Q: What does DFT (PBEsol) give for the point defect v_{Si} (q = 0) (next to 2 Ge and 2 Si) in GeSi2 in P2/m (supercell size: 48 atoms) (remark: doubtful)?
A: The M_tot per cell is 0.372 μB and the highest spin moment of any atom is 0.069 μB.

Task: estimate the r2SCAN-L result for a neutral O vacancy in LaAg2O4 in C2/c (28-atom cell).
Answer: near-Fermi-level density of states (DOS, window half-width ≈ 0.4 eV) 0.371 states/eV per atom